Calculated properties

## LaTa2Ir2 (space group No. 139), neutral lanthanum-on-tantalum antisite defect, pure-element reservoirs, 25-atom supercell
HSE results
remark: doubtful: it includes the strain energy of another functional's geometry
energy of formation: 1.26 eV